{"formula": "In-Ga-Zn oxide (amorphous, 3:1:2 metal atomic ratio)", "case": "metal with a share of the trapped electrons at interstitial H (charge -1; with two electrons trapped on metals)", "xc": "HSE06 ΔSCF on r2SCAN geometries", "remark": "not checked against measurements; a learned potential made the glass; without the cell's charged background, about 0.2 eV higher per unit of positive charge; most sites may ionize in a larger cell; some sites aren't minima in HSE06; some sites include a lasting rearrangement of the glass; most sites are probably less stable than at charge +1", "core-level In 3d binding-energy shift (relative to its element's mean in the defect-free film, mean over 28 sites where that is In) [eV]": -0.50, "core-level In 3d binding-energy shift (relative to its element's mean in the defect-free film, lowest of 28 sites where that is In) [eV]": -1.31, "core-level In 3d binding-energy shift (relative to its element's mean in the defect-free film, highest of 28 sites where that is In) [eV]": -0.03, "core-level In 3d binding-energy shift (relative to its element's mean in the defect-free film, mean over the 10 sites where it's bonded to 3 O) [eV]": -0.54, "core-level In 3d binding-energy shift (relative to its element's mean in the defect-free film, mean over the 12 sites where it's bonded to 4 O) [eV]": -0.45, "core-level In 3d binding-energy shift (relative to its element's mean in the defect-free film, mean over the 6 sites where it's bonded to 5 O) [eV]": -0.54}
{"formula": "In-Ga-Zn oxide (amorphous, 2:1:3 metal atomic ratio)", "case": "In atom (with a share of the trapped electrons; neighbours O at 2.20, 2.28 and 2.34 Å; nearest metal Ga at 3.21 Å; 1.92 Å from the defect) at an O vacancy (charge 0; the missing O was bonded to 2 In, 1 Ga and 1 Zn; nearest metals In at 1.9 Å, In at 2.2 Å, Ga at 2.4 Å, Zn at 3.0 Å and Zn at 3.4 Å)", "xc": "LAK ΔSCF on r2SCAN geometries", "remark": "not checked against measurements; a learned potential made the glass; includes a lasting rearrangement of the glass", "core-level In 3d binding-energy shift (relative to its element's mean in the defect-free film) [eV]": -0.40}
{"formula": "a-InGaZnO4", "case": "In atom (with a share of the trapped electrons; neighbours O at 2.10, 2.17 and 2.22 Å; nearest metal Ga at 2.57 Å; 5.11 Å from the defect) at an O vacancy holding one H (charge -1; as H on metal; the missing O was bonded to 1 In, 1 Ga and 2 Zn; nearest metals Zn at 1.9 Å, Zn at 2.1 Å, In at 2.7 Å, Ga at 2.7 Å and Zn at 3.1 Å)", "xc": "LAK ΔSCF on r2SCAN geometries", "remark": "not checked against measurements; a learned potential made the glass; metals trap two of the electrons, and in HSE06 such forms are almost never as stable as charge +1; without the cell's charged background, about 0.2 eV higher per unit of positive charge", "core-level In 3d binding-energy shift (relative to its element's mean in the defect-free film) [eV]": -0.51}
{"formula": "In-Ga-Zn oxide (amorphous, 3:1:1 metal atomic ratio)", "case": "In atom (with a share of the trapped electrons; neighbours O at 2.17, 2.17, 2.18 and 2.40 Å; nearest metal Zn at 2.75 Å; 1.66 Å from the defect) at an O vacancy (charge 0; the missing O was bonded to 2 In and 2 Zn; nearest metals In at 1.7 Å, Zn at 2.1 Å, In at 2.2 Å, Zn at 2.6 Å and Ga at 3.2 Å)", "xc": "LAK ΔSCF on r2SCAN geometries", "remark": "not checked against measurements; a learned potential made the glass", "core-level In 3d binding-energy shift (relative to its element's mean in the defect-free film) [eV]": -0.27}
{"formula": "amorphous SiO2 on amorphous InGaZnO4", "case": "In atom (bonded to 4 O at 2.03 to 2.49 Å and 1 N at 2.09 Å; bonded to the added N; at the interface) at an O vacancy with added N (charge -1; 0.9 Å into the amorphous InGaZnO4 from the interface) in a stack", "xc": "HSE06 ΔSCF", "remark": "atoms' shifts narrowly missed their lab check; one small model of the interface", "core-level In 3d binding-energy shift (relative to the mean line inside the amorphous InGaZnO4 without the defect) [eV]": -0.88}
{"formula": "In-Ga-Zn oxide (amorphous, 2:3:1 metal atomic ratio)", "case": "In atom (with a share of the trapped electrons; neighbours O at 2.11, 2.16 and 2.21 Å; nearest metal Ga at 2.68 Å; 3.5 Å from the defect) at interstitial H (charge -1; as a hydroxyl; nearest metals Ga at 2.4 Å, In at 2.6 Å, Ga at 2.6 Å, In at 3.0 Å and Zn at 3.1 Å)", "xc": "HSE06 ΔSCF on r2SCAN geometries", "remark": "not checked against measurements; a learned potential made the glass; metals trap two of the electrons, and in HSE06 such forms are almost never as stable as charge +1; without the cell's charged background, about 0.2 eV higher per unit of positive charge", "core-level In 3d binding-energy shift (relative to its element's mean in the defect-free film) [eV]": -0.38}
{"formula": "In-Ga-Zn oxide (amorphous, 4:2:3 metal atomic ratio)", "case": "In atom (neighbours O at 2.13, 2.14, 2.15, 2.24, 2.25 and 2.41 Å; nearest metal Ga at 3.04 Å), pristine structure from quench run 6", "xc": "LAK ΔSCF on r2SCAN geometries", "remark": "not checked against measurements; a learned potential made the glass", "core-level In 3d binding-energy shift (relative to its element's mean in the defect-free film) [eV]": 0.34}
{"formula": "amorphous In-Ga-O with In:Ga = 1:5", "case": "In atom (with a share of the trapped electrons; neighbours O at 2.15, 2.21, 2.21 and 2.56 Å; nearest metal Ga at 2.59 Å; 3.85 Å from the defect) at an O vacancy holding one H (charge -1; as H on metal; the missing O was bonded to 3 Ga; nearest metals Ga at 1.8 Å, Ga at 1.9 Å, Ga at 2.2 Å, Ga at 3.3 Å and Ga at 3.9 Å)", "xc": "LAK ΔSCF on r2SCAN geometries", "remark": "not checked against measurements; a learned potential made the glass; metals trap two of the electrons, and in HSE06 such forms are almost never as stable as charge +1; without the cell's charged background, about 0.2 eV higher per unit of positive charge", "core-level In 3d binding-energy shift (relative to its element's mean in the defect-free film) [eV]": -0.42}
{"formula": "In-Ga-Zn oxide (amorphous, 10:1:1 metal atomic ratio)", "case": "In atom (with a share of the trapped electrons; neighbours O at 2.08, 2.09, 2.18 and 2.25 Å; nearest metal In at 3.03 Å; 5.25 Å from the defect) at interstitial H (charge -1; as a hydroxyl; nearest metals In at 2.6 Å, In at 2.6 Å, In at 2.8 Å, In at 2.9 Å and In at 3.0 Å)", "xc": "HSE06 ΔSCF on r2SCAN geometries", "remark": "not checked against measurements; a learned potential made the glass; it may ionize in a larger cell; metals trap two of the electrons, and in HSE06 such forms are almost never as stable as charge +1; includes a lasting rearrangement of the glass; without the cell's charged background, about 0.2 eV higher per unit of positive charge", "core-level In 3d binding-energy shift (relative to its element's mean in the defect-free film) [eV]": -0.16}
{"formula": "In-Ga-Zn oxide (amorphous, 4:1:1 metal atomic ratio)", "case": "In atom (neighbours O at 2.06, 2.10, 2.10, 2.12 and 2.25 Å; nearest metal In at 3.05 Å), pristine structure from quench run 2", "xc": "HSE06 ΔSCF on r2SCAN geometries", "remark": "not checked against measurements; a learned potential made the glass", "core-level In 3d binding-energy shift (relative to its element's mean in the defect-free film) [eV]": -0.01}
{"formula": "In-Ga-Zn oxide (amorphous, 5:1:6 metal atomic ratio)", "case": "In atom (with a share of the trapped electrons; neighbours O at 2.09, 2.17, 2.19 and 2.38 Å; nearest metal In at 2.78 Å; 2.77 Å from the defect) at interstitial H (charge -1; as a hydroxyl; nearest metals Zn at 2.4 Å, In at 2.6 Å, In at 2.8 Å, In at 2.9 Å and In at 3.1 Å)", "xc": "HSE06 ΔSCF on r2SCAN geometries", "remark": "not checked against measurements; a learned potential made the glass; metals trap two of the electrons, and in HSE06 such forms are almost never as stable as charge +1; includes a lasting rearrangement of the glass; without the cell's charged background, about 0.2 eV higher per unit of positive charge", "core-level In 3d binding-energy shift (relative to its element's mean in the defect-free film) [eV]": -0.14}
{"formula": "amorphous In-Ga-Zn oxide (In:Ga:Zn = 1:2:1)", "case": "In atom (neighbours O at 2.14, 2.27, 2.28, 2.33 and 2.33 Å; H at 1.79 and 2.40 Å; nearest metal Ga at 3.05 Å; 1.79 Å from the defect) at an O vacancy holding two H (charge 0; as two H on metals; the missing O was bonded to 1 In, 2 Ga and 1 Zn; nearest metals Zn at 1.9 Å, Ga at 2.0 Å, In at 2.2 Å, Ga at 3.0 Å and Ga at 3.2 Å)", "xc": "LAK ΔSCF on r2SCAN geometries", "remark": "not checked against measurements; a learned potential made the glass; includes a lasting rearrangement of the glass", "core-level In 3d binding-energy shift (relative to its element's mean in the defect-free film) [eV]": -0.12}
{"formula": "a-HfO2 on a-InGaZnO4", "case": "In atom (bonded to 5 O at 2.06 to 2.28 Å; 4.1 Å from the defect's centre; 2.5 Å into the amorphous InGaZnO4 from the interface) at an O vacancy with added H (charge +3; 0.2 Å into the amorphous InGaZnO4 from the interface) in a stack", "xc": "HSE06 ΔSCF", "remark": "atoms' shifts narrowly missed their lab check; one small model of the interface; includes a wider rearrangement of the stack; atoms move off their sites; the passivant doesn't stay bonded at the defect", "core-level In 3d binding-energy shift (relative to the mean line inside the amorphous InGaZnO4 without the defect) [eV]": 0.52}
{"formula": "In-Ga-Zn oxide (amorphous, 1:3:6 metal atomic ratio)", "case": "In atom (with a share of the trapped electrons; neighbours O at 2.09, 2.20, 2.20 and 2.26 Å; nearest metal Zn at 2.61 Å; 4.48 Å from the defect) at interstitial H (charge -1; as a hydroxyl; nearest metals Zn at 2.4 Å, Zn at 2.4 Å, Zn at 2.6 Å, Ga at 2.7 Å and Ga at 2.8 Å)", "xc": "r2SCAN ΔSCF", "remark": "not checked against measurements; a learned potential made the glass; metals trap two of the electrons, and in HSE06 such forms are almost never as stable as charge +1; includes a lasting rearrangement of the glass; without the cell's charged background, about 0.2 eV higher per unit of positive charge", "core-level In 3d binding-energy shift (relative to its element's mean in the defect-free film) [eV]": -0.21}
{"formula": "amorphous In-Ga-O with In:Ga = 3:1", "case": "In atom (with a share of the trapped electrons; neighbours O at 2.19, 2.20, 2.27, 2.42 and 2.44 Å; nearest metal In at 2.97 Å; 2.66 Å from the defect) at interstitial H (charge -1; as a hydroxyl; nearest metals In at 2.5 Å, In at 2.7 Å, In at 2.7 Å, In at 2.7 Å and In at 2.8 Å)", "xc": "r2SCAN ΔSCF", "remark": "not checked against measurements; a learned potential made the glass; it may ionize in a larger cell; metals trap two of the electrons, and in HSE06 such forms are almost never as stable as charge +1; without the cell's charged background, about 0.2 eV higher per unit of positive charge", "core-level In 3d binding-energy shift (relative to its element's mean in the defect-free film) [eV]": -0.58}
{"formula": "amorphous In-Zn-O with In:Zn = 1:3", "case": "In atom (with a share of the trapped electrons; neighbours O at 2.13, 2.25, 2.25 and 2.27 Å; nearest metal Zn at 2.70 Å; 4.24 Å from the defect) at interstitial H (charge -1; as a hydroxyl; nearest metals Zn at 2.2 Å, Zn at 2.3 Å, In at 2.5 Å, In at 2.6 Å and In at 2.6 Å)", "xc": "HSE06 ΔSCF on r2SCAN geometries", "remark": "not checked against measurements; a learned potential made the glass; it may ionize in a larger cell; metals trap two of the electrons, and in HSE06 such forms are almost never as stable as charge +1; includes a lasting rearrangement of the glass; without the cell's charged background, about 0.2 eV higher per unit of positive charge", "core-level In 3d binding-energy shift (relative to its element's mean in the defect-free film) [eV]": -0.30}
{"formula": "In-Ga-Zn oxide (amorphous, 3:2:1 metal atomic ratio)", "case": "In atom (with a share of the trapped electrons; neighbours O at 2.10, 2.27, 2.30, 2.39 and 2.47 Å; nearest metal In at 2.89 Å; 2.82 Å from the defect) at interstitial H (charge -1; as a hydroxyl; nearest metals Ga at 2.3 Å, Zn at 2.5 Å, Ga at 2.6 Å, In at 2.8 Å and In at 2.8 Å)", "xc": "LAK ΔSCF on r2SCAN geometries", "remark": "not checked against measurements; a learned potential made the glass; metals trap two of the electrons, and in HSE06 such forms are almost never as stable as charge +1; includes a lasting rearrangement of the glass; without the cell's charged background, about 0.2 eV higher per unit of positive charge", "core-level In 3d binding-energy shift (relative to its element's mean in the defect-free film) [eV]": -0.15}
{"formula": "In-Ga-Zn oxide (amorphous, 2:2:1 metal atomic ratio)", "case": "In atom (neighbours O at 2.07, 2.11, 2.11, 2.22 and 2.22 Å; nearest metal Ga at 3.27 Å; 2.59 Å from the defect) at interstitial H (charge +1; as a hydroxyl; nearest metals In at 2.6 Å, In at 2.8 Å, In at 2.9 Å, In at 3.0 Å and Ga at 3.1 Å)", "xc": "HSE06 ΔSCF on r2SCAN geometries", "remark": "not checked against measurements; a learned potential made the glass; without the cell's charged background, about 0.2 eV higher per unit of positive charge", "core-level In 3d binding-energy shift (relative to its element's mean in the defect-free film) [eV]": 0.46}
{"formula": "In-Ga-Zn oxide (amorphous, 5:1:3 metal atomic ratio)", "case": "In atom (neighbours O at 2.13, 2.23, 2.24, 2.25, 2.26 and 2.29 Å; nearest metal Ga at 3.34 Å; 2.57 Å from the defect) at interstitial H (charge +1; as a hydroxyl; nearest metals In at 2.6 Å, Zn at 2.6 Å, In at 2.6 Å, In at 2.6 Å and In at 2.7 Å)", "xc": "HSE06 ΔSCF on r2SCAN geometries", "remark": "not checked against measurements; a learned potential made the glass; without the cell's charged background, about 0.2 eV higher per unit of positive charge", "core-level In 3d binding-energy shift (relative to its element's mean in the defect-free film) [eV]": 0.28}
{"formula": "amorphous In-Zn-O with In:Zn = 1:2", "case": "In atom (neighbours O at 2.03, 2.12, 2.18 and 2.24 Å; H at 1.86 Å; nearest metal Zn at 2.83 Å; 1.86 Å from the defect) at an O vacancy holding one H (charge +1; as H on metal; the missing O was bonded to 4 In; nearest metals In at 1.9 Å, In at 2.2 Å, In at 2.5 Å, Zn at 2.9 Å and In at 2.9 Å)", "xc": "LAK ΔSCF on r2SCAN geometries", "remark": "not checked against measurements; a learned potential made the glass; without the cell's charged background, about 0.2 eV higher per unit of positive charge", "core-level In 3d binding-energy shift (relative to its element's mean in the defect-free film) [eV]": 0.15}
{"formula": "amorphous In-Ga oxide (In:Ga = 1:2)", "case": "In atom (neighbours O at 2.10, 2.14, 2.15 and 2.29 Å; H at 1.85 Å; nearest metal Ga at 3.08 Å; 1.85 Å from the defect) at an O vacancy holding one H (charge +1; as H on metal; the missing O was bonded to 2 In and 2 Ga; nearest metals Ga at 1.8 Å, Ga at 2.2 Å, In at 2.3 Å, In at 2.7 Å and Ga at 3.5 Å)", "xc": "HSE06 ΔSCF on r2SCAN geometries", "remark": "not checked against measurements; a learned potential made the glass; includes a lasting rearrangement of the glass; without the cell's charged background, about 0.2 eV higher per unit of positive charge", "core-level In 3d binding-energy shift (relative to its element's mean in the defect-free film) [eV]": 0.18}
{"formula": "cubic In2O3", "case": "Br_O center, charge +3, atom: In with 4 O at 2.04 to 2.11 Å and 1 Br at 2.57 Å, 2.6 Å from the defect", "xc": "PBEsol ΔSCF on r2SCAN geometries", "remark": "such values missed their lab check, which had only other elements", "core-level In 3d binding-energy shift (relative to the same site in the perfect crystal) [eV]": 1.54, "core-level In 3d binding-energy shift (relative to the mean over In's sites in the perfect crystal) [eV]": 1.55}
{"formula": "diamond cubic Si", "sg": "Fd-3m", "case": "In on Si's site next to Te on Si's site, charge +1, atom: In with 3 Si at 2.49 Å and 1 Te at 2.85 Å, part of the defect", "xc": "PBEsol ΔSCF on r2SCAN geometries", "remark": "such values missed their lab check, which had only other elements; one k-point can split like atoms by about 0.3 eV", "core-level In 3d binding-energy shift (relative to In on Si's site at charge -1) [eV]": 1.06}
{"formula": "In-Ga-Zn oxide (amorphous, 2:1:1 metal atomic ratio)", "case": "In atom (with a share of the trapped electrons; neighbours O at 2.12, 2.12, 2.13 and 2.58 Å; nearest metal In at 2.73 Å; 4.97 Å from the defect) at interstitial H (charge -1; as a hydroxyl; nearest metals In at 2.7 Å, In at 2.8 Å, In at 2.9 Å, Ga at 2.9 Å and Ga at 2.9 Å)", "xc": "HSE06 ΔSCF on r2SCAN geometries", "remark": "not checked against measurements; a learned potential made the glass; metals trap two of the electrons, and in HSE06 such forms are almost never as stable as charge +1; includes a lasting rearrangement of the glass; without the cell's charged background, about 0.2 eV higher per unit of positive charge", "core-level In 3d binding-energy shift (relative to its element's mean in the defect-free film) [eV]": -0.38}